{"formula": "surface reaction Si2H6_ads → SiH3SiH2_ads + H_ads on Ir(111) with 7.8 × 10¹⁴ cm⁻² of preadsorbed Si", "case": "1.03 nm² surface supercell", "xc": "harmonic transition-state theory on optB88-vdW//rev-vdW-DF2", "remark": "the same calculation in rev-vdW-DF2 missed its lab check on clean surfaces' barriers", "log10 of the forward rate coefficient in s⁻¹ at 200 °C": 8.3, "log10 of the forward rate coefficient in s⁻¹ at 300 °C": 8.8, "log10 of the forward rate coefficient in s⁻¹ at 400 °C": 9.2, "log10(k_rev/s⁻¹) at 300 °C, per site at unit coverages": 1.0, "log10 of the reaction probability per gas-surface collision at 300 °C": -2.5}
{"formula": "CHC(C)O + O → CC(C)O + OH reaction with all species adsorbed on Mo(111)", "xc": "harmonic transition-state theory on RPBE//rev-vdW-DF2", "200 °C forward rate constant per site at unit coverages, log10(k/s⁻¹)": -2.3, "300 °C forward rate constant per site at unit coverages, log10(k/s⁻¹)": 0.4, "400 °C forward rate constant per site at unit coverages, log10(k/s⁻¹)": 2.3, "log10(k_rev/s⁻¹) at 300 °C, per site at unit coverages": 7.6}
{"formula": "the reaction Ru(cymene)(chd)* → Ru(cyclo[C(CH(CH3)2)CHCHC(CH2)CHCH])(chd)* + H* on Ru(0001) precovered with 10.1 H per nm²", "case": "1.59 nm² cell, chd: 1,3-cyclohexadiene, cymene: p-cymene", "xc": "harmonic transition-state theory on optB88-vdW//rev-vdW-DF2", "remark": "the same calculation in rev-vdW-DF2 missed its lab check on clean surfaces' barriers; the search may have missed a lower arrangement of the layer; may be too fast, as any rise to the separated fragments isn't counted", "log10 of the forward rate coefficient in s⁻¹ at 200 °C": 9.4, "log10 of the forward rate coefficient in s⁻¹ at 300 °C": 10.0, "log10 of the forward rate coefficient in s⁻¹ at 400 °C": 10.5}
{"formula": "reaction Me-amd* + HI* → HMe-amd* + I* on Cu(111)", "case": "HMe-amd: N,N'-dimethylacetamidine, Me-amd: N,N'-dimethylacetamidinate", "xc": "harmonic transition-state theory on rev-vdW-DF2", "remark": "this method missed its lab check on barriers; probably too high; no saddle, as the path falls straight to the products", "200 °C forward rate constant per site at unit coverages, log10(k/s⁻¹)": 13.0, "300 °C forward rate constant per site at unit coverages, log10(k/s⁻¹)": 13.1, "400 °C forward rate constant per site at unit coverages, log10(k/s⁻¹)": 13.1, "log10(k_rev/s⁻¹) at 300 °C, per site at unit coverages": 1.0}